Simulation summary

When tetragonal beryllium silicate [I-4] is calculated with DD-r²SCANH, the excess of the least direct gap over the band gap by DD-r2SCANH is 0.21 eV.
We ran DD-r²SCANH on Sc2O2S [P63/mmc] and found that its excess of the least direct gap over the band gap by DD-r2SCANH is 0.64 eV.
We ran DD-r²SCANH with spin-orbit coupling on tetragonal CdAl2Te4 [I-42m] and found that its excess of the least direct gap over the band gap by DD-r2SCANH is 0.00 eV.
We ran DD-r²SCANH with spin-orbit coupling on cubic Cs2BeSiO4 [F-43m] and found that its excess of the least direct gap over the band gap by DD-r2SCANH is 0.31 eV.
When double perovskite Ca2AlNbO6 is calculated with DD-r²SCANH with spin-orbit coupling, the excess of the least direct gap over the band gap by DD-r2SCANH is 0.07 eV.
We ran DD-r²SCANH with spin-orbit coupling on Mo3O2S7 [Amm2] and found that its excess of the least direct gap over the band gap by DD-r2SCANH is 0.00 eV.
When lanarkite (monobasic lead sulfate) is calculated with DD-r²SCANH with spin-orbit coupling, the excess of the least direct gap over the band gap by DD-r2SCANH is 0.19 eV.
When monoclinic Hf(HPO3)2 [P21/c] is calculated with DD-r²SCANH with spin-orbit coupling, the excess of the least direct gap over the band gap by DD-r2SCANH is 0.07 eV.
When monoclinic LiAuO2 [C2/m] is calculated with DD-r²SCANH with spin-orbit coupling, the excess of the least direct gap over the band gap by DD-r2SCANH is 0.47 eV.
We ran DD-r²SCANH on hexagonal AlB2N3 [P-62m] and found that its excess of the least direct gap over the band gap by DD-r2SCANH is 0.00 eV.
We ran DD-r²SCANH with spin-orbit coupling on ilmenite NaBiO3 [R-3] and found that its excess of the least direct gap over the band gap by DD-r2SCANH is 0.07 eV.
When cubic scandium fluoride [Pm-3m] is calculated with DD-r²SCANH, the excess of the least direct gap over the band gap by DD-r2SCANH is 0.50 eV.
We ran DD-r²SCANH with spin-orbit coupling on rhombohedral strontium hexafluorotitanate [R-3m] and found that its excess of the least direct gap over the band gap by DD-r2SCANH is 0.13 eV.
We ran DD-r²SCANH with spin-orbit coupling on monoclinic TaOI2 [C2/m] and found that its excess of the least direct gap over the band gap by DD-r2SCANH is 0.15 eV.
We ran DD-r²SCANH on antiperovskite lithium oxychloride and found that its excess of the least direct gap over the band gap by DD-r2SCANH is 0.00 eV.
We ran DD-r²SCANH with spin-orbit coupling on tetragonal beryllium molybdate [I-4] and found that its excess of the least direct gap over the band gap by DD-r2SCANH is 0.19 eV.
We ran DD-r²SCANH with spin-orbit coupling on Hg(BF4)F [C2/c] and found that its excess of the least direct gap over the band gap by DD-r2SCANH is 0.17 eV.
We ran DD-r²SCANH with spin-orbit coupling on triclinic TaS2Cl2 [P-1] and found that its excess of the least direct gap over the band gap by DD-r2SCANH is 0.09 eV.
We ran DD-r²SCANH on monoclinic dicalcium silicate [P21/c] and found that its excess of the least direct gap over the band gap by DD-r2SCANH is 0.00 eV.
We ran DD-r²SCANH with spin-orbit coupling on HAsO2 [Iba2] and found that its excess of the least direct gap over the band gap by DD-r2SCANH is 0.04 eV.
We ran DD-r²SCANH with spin-orbit coupling on monoclinic CuAsO4 [C2/c] and found that its excess of the least direct gap over the band gap by DD-r2SCANH is 0.00 eV.
We ran DD-r²SCANH with spin-orbit coupling on trigonal cesium hexafluoroplatinate(IV) [P-3m1] and found that its excess of the least direct gap over the band gap by DD-r2SCANH is 0.02 eV.
We ran DD-r²SCANH with spin-orbit coupling on cubic cesium hexafluoroaurate [F-43m] and found that its excess of the least direct gap over the band gap by DD-r2SCANH is 0.03 eV.
When Rb2MgCl4 [I4/mmm] is calculated with DD-r²SCANH with spin-orbit coupling, the excess of the least direct gap over the band gap by DD-r2SCANH is 0.18 eV.